formula; functional; remark; vacancy-mediated migration barrier of substitutional Ga on Al sites along [-111], as an Ga–vacancy pair [eV]; vacancy-mediated migration barrier of substitutional Ga on Al sites along [1-45], as an Ga–vacancy pair [eV]
grain boundary diffusion of Ga along the Σ7 (321)[-111] symmetric tilt boundary in fcc Al; RPBE; the same calculation in r2SCAN missed its lab check; 0.46; 0.46